Calculated properties

According to DFT-r2SCAN, an O atom (bonded to 2 In and 2 Zn; 3.07 Å from the defect) at an O vacancy holding two H (charge +2; as one H on metal and a hydroxyl; the missing O was bonded to 1 In and 3 Zn; nearest metals Zn at 2.0 Å, Zn at 2.3 Å, Zn at 2.4 Å, In at 2.4 Å and Zn at 3.2 Å) in amorphous In-Zn-O with In:Zn = 1:3 (remark: such values missed their lab check; a learned potential made the glass; the sign means little, as η is near 1) has a ¹⁷O QCC (C_Q) of 3.46 MHz and an asymmetry ηQ of the quadrupole coupling tensor of 0.90.
At the ωB97M-V/SMD//B3LYP-D4 level, the aqueous cleavage of the Si-Si bond of Si(OH)3-SiH3 (a cluster model of silicon) by HF (no further explicit waters, etchant at 1 mol/L, direct path with no adduct) (remark: this method missed its lab check) shows an E_elec(RC) rel. to isolated reactants of -28.0 kJ mol⁻¹, an electronic energy of the transition state relative to the separated reactants (Si-F forms, Si-Si breaks and H transfer) of 131.9 kJ/mol and an electronic energy of the post-reactive complex measured from the reactants at infinite separation of -166.4 kJ mol⁻¹.
According to transition-state theory on ωB97M-V//r2SCAN+rVV10, MoO2Cl2 adsorbed on a full inhibitor layer of butylphosphonic acid (bound by BuPO3H2 + OH* → PC4H10O3* + H2O; 4.7 per nm²), less one molecule per cell, on amorphous Ta2O5 with 4.7 OH per nm² (1.27 nm² cell, gas at 10 Pa) (remark: not checked against measurements; one patch of a glass that a learned potential made; the reference layer relaxed to a lower form; the slab has a lower form; with estimated vibrations) has a log10(equilibrium coverage) of the molecularly adsorbed species at 400 °C, as a fraction of sites and with reactions neglected of -4.1.
At the DFT-HSE06 level, interstitial O (O_i) in m-hafnium dioxide (net spin moment: 0 μB for charge 0, 1 μB for charge -1) (remark: a lower electronic state was found; one charge is never the lowest (negative U); the carrier changes its orbital on the way; one vibration describes it poorly; the host also self-traps holes; such barriers missed their lab check, and real ones can be far lower) shows a classical hole capture barrier at charge -1 from the configuration coordinate diagram of 0.00 eV.
According to DFT-r2SCAN, an O atom (bonded to 2 Ga and 1 Zn; 2.96 Å from the defect) at interstitial H (charge -1; as H on metal; nearest metals Zn at 1.7 Å, Ga at 1.7 Å, Zn at 2.7 Å, Ga at 3.2 Å and Ga at 3.2 Å) in InGaZnO4 (amorphous) (remark: not checked against measurements; a learned potential made the glass; usually not the lowest form at this charge; without the cell's charged background, about 0.2 eV higher per unit of positive charge; with the core hole its sign may differ) has an O 1s BE shift (initial state only) vs. mean O BE of the defect-free film of 0.36 eV and an O 1s binding energy shift in the initial-state approximation, relative to the same atom without the defect of -0.04 eV.
At the RPBE on r2SCAN+rVV10 geometries level, isolated Na atom on defective free-standing ML 1T-PtS2 (one V_S, upper S sublayer) (remark: the same calculation in r2SCAN+rVV10 missed its lab check) shows a binding energy at the global-minimum site with respect to the free atom, positive if bound of 2.05 eV, an ETS − E_free atom for penetration through the sheet of 1.16 eV, an energy at the most stable site relative to an adatom on the pristine sheet of -0.63 eV and a transition-state energy for passing through the sheet, relative to an adatom on the pristine sheet of 2.57 eV.
According to DFT-r2SCAN, an O atom (bonded to 1 In and 2 Ga; 2.40 Å from the defect) at interstitial H (charge +1; as a hydroxyl; nearest metals Ga at 2.4 Å, In at 2.5 Å, Ga at 2.5 Å, Zn at 2.6 Å and Ga at 2.9 Å) in amorphous oxide with a metal composition of In:Ga:Zn = 2:2:1 (remark: such values missed their lab check; a learned potential made the glass) has a ¹⁷O QCC (C_Q) of 4.60 MHz and an asymmetry ηQ of the quadrupole coupling tensor of 0.70.
At the r2SCAN+SOC level, cubic SrPtSi in P213, #198 (r²SCAN geometry) shows a ⟨vF⟩ of 5.85 ×10⁵ m/s.